AlB2-type ScB2 (P6/mmm), -0.8% biaxial strain in the (0001) plane by HSE12s → D(E) averaged from about 0.2 eV below to about 0.2 eV above E$_F$ 0.227 states/eV per atom, mean Fermi speed 7.316 10⁵ m/s, strain energy per atom 2.307 meV/atom, mean in-plane stress σ$_∥$ (positive = tensile) -4.759 GPa
GaInSe$_2$ (P2$_1$/m, No. 11) by DFT (r2SCAN) (remark: doubtful) → static relative permittivity 15.0